formula	space group	case	method	remark	result
orthorhombic ordered Mg0.75Cd0.25O	Pmn2_1, #31	temperature: 300, mass of: Cd, mass: 200.6	Boltzmann equation in r2SCAN, with Cd's mass set to 200.6	-	directionally averaged κL at room temperature from the r2SCAN phonon BTE with one element's mass altered 19.87 W/m·K; r2SCAN Boltzmann-transport lattice thermal conductivity κl along the best-conducting direction at room temperature after mass substitution on one element 23.85 W/m·K; κ_lat along the lowest-conductivity axis (T = 300 K, BTE, r²SCAN, mass of one atomic species changed) 16.32 W/m·K; κL,max/κL,min at room temperature (r²SCAN, BTE, mass of one element modified) 1.46; κ_lat (avg., isotopically pure, 300 K, r2SCAN-BTE, mass of one element modified) 21.11 W/m·K; average phonon linewidth-to-frequency ratio at room temperature from the r2SCAN Boltzmann transport equation with the mass of one element modified 0.76 %
tetragonal Al4CdSb4S	I-4, #82	-	r2SCAN+rVV10	-	shear modulus 28 GPa; Young modulus 72 GPa
La2NiGaSn5	Amm2	-	r2SCAN	-	bulk modulus 66 GPa
orthorhombic Pb2Pa2O7 (lead protactinium oxide)	Cmmm, #65	-	HSE06	without LO-TO splitting	top zone-centre optical mode 685 cm⁻¹
tetragonal Ga4GeSb2Te	I-4, #82	temperature: 900, bands: hse06, carriers: electrons, doping: 19	strained cells' stresses (r2SCAN+rVV10)	-	longitudinal elastic modulus (AMSET input) 101 GPa
monoclinic AgPO4	C2/c, #15	-	DD-r2SCANH with spin-orbit coupling	-	calculated electronic band gap 2.81 eV
orthorhombic Ti3GeO8	Amm2, #38	-	HSE06	-	calculated electronic band gap 3.24 eV
Ca5Al2Bi6	Pbam	-	r2SCAN+rVV10	-	volume per atom 30.5 Å³/atom
TiLiSi2O6 pyroxene	-	-	r2SCAN	the magnetic order is undecided	maximum local magnetic moment 0.68 Bohr magnetons; μ_0M_s 0.11 T
orthorhombic intermetallic La3Ir	Pnma, #62	-	r2SCAN	-	net magnetization 0.16 μ_B/atom
tetragonal ScInS3 (scandium indium sulfide)	I4_1/amd, #141	-	HSE06	-	calculated minimum direct energy gap 2.43 eV
SrGeO3	Pm-3m	-	r2SCAN	or more	minimum energy separation to the next conduction band for states near the CBM 5.00 eV; energy of the next band above the CBM at the same k-point, relative to the CBM 5.00 eV
inverse trirutile Cr2WO6	P42/mnm	-	r2SCAN+U	-	calculated minimum direct energy gap 2.01 eV; calculated E_gap with SO coupling 1.76 eV
hexagonal SrP (strontium phosphide)	P-62m, #189	-	an optimally tuned hybrid (PBE-based)	-	SR exact-exchange weight from optimal tuning 28.4 %; Wannier function spread (tuning orbital) 5.66 Å²
orthorhombic BaSb2O7B2(001)	Cmcm, #63	-	r2SCAN	-	VBM depth below vacuum 5.98 eV
orthorhombic magnesium tetraboride	Pnma, #62	-	derived from AMSET without the carriers' screening of phonons (r2SCAN's bands fitted to HSE06's, with spin-orbit coupling), and from the phonons' Boltzmann equation (r2SCAN)	-	figure of merit zT at 600 K and optimal electron doping, with κl scaled from its 300 K value 0.22